Task: estimate the r2SCAN meta-GGA result for an N vacancy with added 2 H near the interface of Si3N4 on the polar faces of GaN (6.0 Å into the GaN from interface 2, the N face, (000-1), of GaN against Si3N4) (remark: one site in one model; not checked against measurements).
Answer: binding energy (positive if bound) relative to 2 separate atoms of interstitial H 4.9 Å into the GaN (Fermi level at the CBM of GaN) 2.78 eV

Q: What does rev-vdW-DF2//r2SCAN+rVV10 give for Ge(100)-(2×1):H (one H on each dimer atom) with 0.8 H per nm² replaced by Cl (surface area of 1.28 nm² per cell) (remark: r2SCAN+rVV10 missed its lab check on level shifts)?
A: The shift of the vacuum level from the unmodified surface (against the potential deep in the slab) is 0.29 eV.